Simulation summary

Compound  Symmetry  Case  Method  Remark  E_vac − E_F [eV]  lab value
Al1 Mn1 Ni2(1 1 0) slab  #225  6.1 Å thick film  DFT-PBEsol  -  4.82  -
ordered Zr0.25Ti0.75N(0 1 0) slab  #12  7.7 Å thick film  DFT-PBE  -  2.93  -
Ag2 Ni5(1 0 0) slab  #12  5.1 Å thick film  DFT-PBE  -  4.55  -
Ca1 La5(0 1 0) slab  #12  3.8 Å thick film  DFT-PBEsol  -  1.95  -
Al1 Au2  -  (110)-cut slab, approximately 9 Å thick, with Be on the outermost Al sites  DFT (LDA)  -  5.22  -
Au1 La1(1 1 0) slab  #221  5.3 Å thick film  RPBE  -  2.57  -
Cr1 Si4 W1(1 0 0) slab  #12  15.3 Å thick film  DFT-r2SCAN  doubtful  4.44  -
Ge1 S2 Sb2 Te2  #160  nanosheet, 2-layer stack  optB88-vdW  doubtful  3.94  -
cubic LuH2(1 1 0) slab  -  3.5 Å thick film  DFT-PBE  -  2.43  -
Mo1 Se1 Te1  #186  nanosheet, 5-layer stack  DFT-PBE  doubtful  5.39  -
rock-salt VC  Fm-3m  (001) surface, 18.8 Å film  DFT-PBE  -  4.27  VC (Fm-3m): work function 3.85 eV (298 K)
Co2NiSi6  P-3m1  (11-20) surface, 5.6 Å film  DFT-PBEsol  -  4.90  -
Li1 Zn1  -  (001)-cut slab, approximately 7 Å thick, with Cd on the outermost Li sites  WC  -  3.91  -
B2 Fe1 Ni1(0 1 0) slab  #31  15.6 Å thick film  DFT-PBE  doubtful  4.46  -
Fe2 Mn1 Ni3(1 1 0) slab  #47  8.1 Å thick film  DFT-PBEsol  -  4.91  -
Se4 Ta1 W1  -  Sb-on-Ta substitution in a sheet, sublattice concentration 1/6  DFT-r2SCAN  -  5.39  -
Cu1 Hf2 Pt1(1 1 0) slab  #123  7.0 Å thick film  DFT-PBE  -  4.00  -
CuZr2  C2/m  (110) surface, 9.0 Å film  DFT-PBEsol  -  3.40  -
Ni3Sn2Sb2  C2/m  (001) surface, 15.3 Å film  DFT-PBEsol  -  4.47  -
GeSe2  -  (110) film, about 7 Å thick  DFT-PBEsol  -  4.81  -
Mo1 N2 Ti1(10-10) slab  #164  5.0 Å thick film  DFT-PBE  -  4.28  -
CoSn2  -  (101) film, about 8 Å thick, with Sc for the outermost Sn  DFT-r2SCAN  -  3.86  -
Pt1 Se1 Te1  #156  nanosheet, 3-layer stack  rev-vdW-DF2  doubtful  5.43  -
Os1 Sb2(1 0 0) slab  #58  8.9 Å thick film  DFT-HSE06  -  4.91  -